Simulation summary

| Crystal | Space group | Case | Theory | Result |
|---|---|---|---|---|
| (100) intermetallic Co2Ag2Cu3 surface | C2/m | film 8.5 angstroms in thickness | DFT-PBEsol | electronic density of states near the Fermi level (within about 0.2 eV) 0.939 states/eV per atom; spin polarization near EF -70.45 %; maximum site-projected spin moment 1.838 μB |
| (010) intermetallic CrIr5 surface | Cmmm | film 22.7 angstroms in thickness | DFT-PBEsol | electronic density of states near the Fermi level (within about 0.2 eV) 0.903 states/eV per atom; spin polarization near EF 17.13 %; maximum site-projected spin moment 1.115 μB |
| Ti2W2C3 | C2/m | (001) surface, 10.3 Å film | r²SCAN+SOC | electronic density of states near the Fermi level (within about 0.2 eV) 0.430 states/eV per atom |
| (110) intermetallic NbRu3Co2Al4 surface | P4mm | film 8.5 angstroms in thickness | DFT-PBEsol | electronic density of states near the Fermi level (within about 0.2 eV) 0.803 states/eV per atom |